With r²SCAN ΔSCF, we obtain for a Ti atom (bonded to 1 H at 1.92 Å and 5 N at 1.99 to 2.16 Å; bonded to the added H; 2.1 Å into the electrode from the electrode's outer plane) at interstitial H (2.7 Å into the electrode from the electrode's outer plane) in a stack of monoclinic HfO2(010) between TiN(001) electrodes with 3.7 more O per nm² (remark: atoms' shifts narrowly missed their lab check; one small model of the interface) a core-level Ti 2p binding-energy shift (relative to the same atom without the defect) of -0.21 eV.
With PBEsol ΔSCF on r²SCAN geometries, we obtain for Mg incorporated on the Ti sublattice in rutile O2Ti [P4_2/mnm] (charge -2, atom: Ti with 6 O at 1.88 to 2.00 Å, 2.9 Å from the defect) (remark: such values missed their lab check, which had only other elements) a core-level Ti 2p binding-energy shift (relative to the perfect crystal) of -0.14 eV.